Computed values

When trigonal ordered Sn0.8Si0.2 (P3, #143) is calculated with DFT-r2SCAN, the volume per atom is 31.9 Å³ per atom. When TmPtScO5 (Cm) is calculated with DFT-r2SCAN, the volume per atom is 11.9 Å³ per atom.